First-principles data

Formula; System; Functional; Remark; log10 of the uptake selectivity for Co(0001) over SiOCH (ratio of rates) at 250 °C; log10 of the uptake selectivity for Co(0001) over SiOCH (ratio of rates) at 350 °C
bare Co(0001) versus methylated amorphous SiO2 (a model of SiOCH), with 2.8 Si-CH3 and 1.4 OH per nm²; "initial uptake of bis(ethylcyclopentadienyl)ruthenium after the inhibitor (dimethylamino)trimethylsilane (100 Pa; a layer with a one-molecule gap in each cell wherever it stays, which leaves SiOCH with none), precursor at 10 Pa"; transition-state theory on optB88-vdW//r2SCAN+rVV10 (no better than guessing on published processes); "r2SCAN+rVV10 missed its lab check on sticking probabilities; first steps on ideal surfaces, not a film's selectivity; one patch of a glass that a learned potential made; the slab may have a lower form; this approach missed its lab check on selectivity; uptake on Co(0001) is rough; uptake on SiOCH may be too high"; 14.1; 11.1